alpha-quartz silica in P3$_{2}$21, vacancy-C pair (VO–CSi), charge -2, atom: O with 1 C at 1.45 Å and 1 Si at 1.61 Å, 1.3 Å from the defect by HSE06 ΔSCF on r2SCAN geometries (remark: such values missed their lab check) → binding-energy shift of the O 1s photoemission peak from its position in the defect-free material -2.52 eV
dissociation step *CCHCHC(C)CHC → *CCHCHCCHC + *C on the (0001) facet of Ru by optB88-vdW//rev-vdW-DF2 (remark: the same calculation in rev-vdW-DF2 missed its lab check) → energy barrier for the surface reaction from the adsorbed initial state 0.90 eV
F on O's site in amorphous InGaZnO4 (cooled at 270 K/ps), Fermi level at the conduction band minimum, against ½F2 and ½O2 by HSE06 hybrid DFT (remark: a learned potential made the glass; not checked against measurements) → σ(E$_{f}$) over sites, q = +1 0.37 eV
uncovered amorphous HfO$_{2}$ surface, ligand transfer O* + TiF4 → O-TiF3* + F*, which hands F to a top Hf atom (originally bonded to 5 O), 1.19 nm^2 surface supercell by HSE06-D3(BJ)//r2SCAN+rVV10 (remark: not checked against measurements; a ligand has nearly transferred in the adsorbed state; one patch of a glass that a learned potential made) → E$_{ads}$ before reaction (negative = bound) -3.25 eV